Calculated properties

Task: estimate the r2SCAN molecular dynamics result for the recoil ejection of Mo from the surface of pristine Mo(100) after an uptake of 5.1 F atoms nm⁻² (Mo given momentum along the outward surface normal, 9 Mo-Mo and 1 Mo-F bonds to the rest of the surface, Δz = 1.48 Å below the highest atom, 0.79 nm² cell, 0 K) (remark: not checked against measurements; r2SCAN probably overstates the slab's magnetism).
Answer: outward kinetic energy of the emitted molybdenum atom far from the surface, estimated for a recoil of 7.082 eV 0.11 eV, outward kinetic energy of the emitted molybdenum atom far from the surface, estimated for a recoil of 7.814 eV 0.77 eV and outward kinetic energy of the emitted molybdenum atom far from the surface, estimated for a recoil of 9.939 eV 2.59 eV